Simulation summary

DD-r²SCAN gives N incorporated on the O sublattice adjacent to F incorporated on the O sublattice (N_O–F_O) in rhombohedral AlLaO3 (lowest formation energy configuration for each q) (remark: rough, as the host's stress is far from linear; its two charges lie on unlike sites or axes; not checked against measurements) a linear pressure coefficient of ε(+1/0) − E_VBM of -2 meV/GPa and a pressure coefficient of E_C − ε(+1/0) of -7 meV/GPa.